Simulation summary

Formula; System; Method; Cu–NH₃ distance (mean) [angstrom]; Cu–water bond distance (avg.) [angstrom]; no. of H-bonds donated to outer H₂O; Number of hydrogen bonds donated to the solute by outer-shell water molecules
aqueous [Cu(NH3)4(H2O)]³⁺; square pyramidal, singlet; B3LYP-D4/C-PCM with 12 explicit outer waters; 1.918; 2.341; 13; 1